With PBEsol ΔSCF on r2SCAN+rVV10 geometries, we obtain for a surface O atom (bonded to H and Si, and to Hf of the adsorbate; 0.3 Å below the adsorbate-free surface's top heavy atom; one of 2 alike) beside intact adsorbed Hf(OMe)4 on (101) face of alpha-cristobalite SiO2 carrying 4.9 hydroxyls per square nanometre as single silanols (adsorbed at a surface density of 0.61 × 10¹⁴ per cm²) (remark: its lab check passed, but had no case like this) a core-level O 1s binding energy (from the vacuum level of the adsorbate-free surface, calibrated to one measured line) of 539.08 eV and a core-level O 1s binding-energy shift (relative to the substrate's own line) of 1.13 eV.
With r2SCAN on r2SCAN+rVV10 geometries, we obtain for a Cl atom (bonded to B, and to Al of the surface; Cl-B 1.88 Å, Cl-surface Al 2.59 Å) of intact adsorbed BCl3 on amorphous Al2O3 with 7.2 F per nm² (coverage 0.90 per nm²) (remark: one small patch, and a learned potential made the glass; the surface is metastable, as it has a lower form; partly dissociated, with a bond stretched by over 18%; at best metastable, as a reacted form is lower; a bond of the surface opens) a Bader charge of Cl (ground state) of -0.71 e, a Bader charge of Cl (with the core hole, counting its charge) of 0.04 e and an adsorbate's gain of Bader electrons with the core hole (which overstates the charge transfer) of 0.13.